hexagonal Cu2PH (P-6m2, #187), at 6 GPa | r2SCAN meta-GGA | volume: 13.0 A^3/atom
orthorhombic TiMoCSn (Pmm2, #25) | PET-OMAD-S (machine-learned potential) | heat of formation: 0.76 eV/atom
SnGe2O6 (C2) | MACE-MPA-0 (machine-learned potential) | lowest zone-centre optic mode frequency (negative when imaginary): 95.87 cm-1
tetragonal Se3MoO12 (P4mm, #99) | DFT (PBEsol) | density: 3.835 g/cm^3 | average nearest-neighbor distance: 1.707 Å | length of lattice vector a: 5.034 Å | c-axis lattice parameter: 8.969 Å | average Se-site bond length (5 nearest neighbors): 1.780 Å
monoclinic BiMnO3 (bismuth manganite) (C2/m, #12) | rev-vdW-DF2 | volume: 14.3 A^3/atom
orthorhombic CrTi2Si6 (C222, #21) | DFT (PBE) | length of lattice vector a: 4.624 Å | unit cell dimension b: 8.097 Å | c-axis lattice parameter: 6.445 Å | density: 4.352 g/cm^3 | average nearest-neighbor distance: 2.505 Å
orthorhombic PbSc2Si (Pmn2_1, #31) | DFT (PBE) | volume: 22.1 A^3/atom
tetragonal TiGe2 (titanium digermanide) (I4/mmm, #139) | DFT (PBE) | mean density of states in a window of roughly ±0.2 eV centred on EF: 0.916 states/eV per atom | Fermi-surface average of vF: 4.241 10⁵ m/s | ΔE relative to Fddd: 166.0 meV per atom
orthorhombic PtSr2O2S2 (Imm2, #44), at 9 GPa | r2SCAN+rVV10 (remark: doubtful) | mean density of states in a window of roughly ±0.2 eV centred on EF: 0.055 states/eV per atom
ZrSSe, atomically thin sheet, on the lattice of SnSSe | vdW-DF2 | calculated direct gap Eg,dir: 1.086 eV
tetragonal ordered Cd0.8Hg0.2Te (I-4, #82) | DFT (PBEsol) | heat of formation: -0.33 eV/atom
orthorhombic NiCoMo2 (Pmmm, #47) | DFT (PBE) | calculated band gap: 0.00 eV